Calculated properties

* h-BN [P63/mmc], interstitial Ni atom: r²SCAN+rVV10 with HSE06 band edges (remark: a lower state may be missing; less sure for a partly filled d or f shell; an unsure finite-size correction; the host's gap may be too narrow) (2+/+) charge transition level above the VBM 0.90 eV, (2+/+) charge transition level below the CBM 4.61 eV
* c-Si, Se–As complex (Se_Si–As_Si), total spin moment of 0 μB in the +1 charge state and 1 μB in the 0 charge state: DD-r²SCAN (+/0) charge transition level above the VBM 0.93 eV, (+/0) charge transition level below the CBM 0.22 eV
* zinc-blende SiC, Be incorporated on the C sublattice: HSE06 (remark: a charge may not be stable) (+/0) charge transition level above the VBM 1.23 eV, (+/0) charge transition level below the CBM 1.00 eV
* nitrogen-on-oxygen substitutional defect in amorphous indium-gallium-zinc oxide (In:Ga:Zn molar ratio of 5:1:6), site: O, original first shell: 3 Zn at 1.94/1.97/2.03 Å + 1 In at 2.10 Å: r2SCAN (remark: a learned potential made the glass; not checked against measurements, and a related check on crystals missed; one site in one model; in a larger cell the conduction band may take its electrons) (+/-) charge transition level above the VBM 0.82 eV